Simulation summary

| Compound | Symmetry | System | Method | Density of states within about 0.2 eV of the Fermi energy [states/eV per atom] |
|---|---|---|---|---|
| (100)-oriented tetragonal lanthanum iron silicide LaFeSi3 surface | I4mm | 8.3-Å-thick slab | hybrid DFT (HSE06) | 0.368 |